Calculations on amorphous In–Hf–W–O (25 at.% In, 7.6 at.% Hf, 3.6 at.% W and 63.7 at.% O) with r²SCAN+rVV10 (remark: a learned potential made the glass) yield a density of 7.458 g/cc, a Young's modulus E of 108 GPa, a mean cationic coordination number ⟨CN⟩ of 5.80, a bond length averaged over all bonds of 2.114 Å and a ΔE_form of -2.29 eV per atom. With r²SCAN with HSE06's shift, we obtain for amorphous Si–Ba–O–N (32.9 at.% Si, 8.7 at.% Ba, 26.3 at.% O and 32.1 at.% N) (remark: a learned potential made the glass) a calculated Tauc gap of 4.74 eV and an optical constant n at 633 nm of 1.824. Calculations on amorphous Al–La–O (20 at.% Al, 20 at.% La and 60 at.% O) with r²SCAN (remark: a learned potential made the glass) yield an energy of formation per atom of -3.423 eV per atom. With r²SCAN with HSE06's shift, we obtain for amorphous GeAsTeSe (atomic ratio Ge:As:Te:Se = 28:28:23:21) (remark: a learned potential made the glass; this method failed a lab check: Tauc gap, between like materials) a calculated Tauc gap of 0.845 eV. With r²SCAN, we obtain for amorphous Al–La–Hf–Zr–O (14.3 at.% Al, 11.7 at.% La, 9 at.% Hf, 2.6 at.% Zr and 62.3 at.% O) (remark: a learned potential made the glass) a static relative permittivity εr of 18.0. Calculations on amorphous Sn–Al–O (27 at.% Sn, 7.6 at.% Al and 65.4 at.% O) with r²SCAN with HSE06's shift (remark: a learned potential made the glass) yield a calculated Tauc gap of 2.47 eV and an optical constant n at 633 nm of 2.004. With r²SCAN, we obtain for CoSc glass (atomic ratio Co:Sc = 87:13) (remark: a learned potential made the glass) a density of 7.719 g/cc, an average CN of 12.5, a bond length averaged over all bonds of 2.591 Å and a ΔE_form of -0.00494 eV per atom. With r²SCAN+rVV10, we obtain for amorphous Si–Zr–B–O (25.3 at.% Si, 5.7 at.% Zr, 2.7 at.% B and 66.2 at.% O) (remark: a learned potential made the glass) a density of 2.636 g/cc, a Young's modulus E of 62.9 GPa, a mean cationic coordination number ⟨CN⟩ of 4.15, a bond length averaged over all bonds of 1.694 Å and a ΔE_form of -3.02 eV per atom.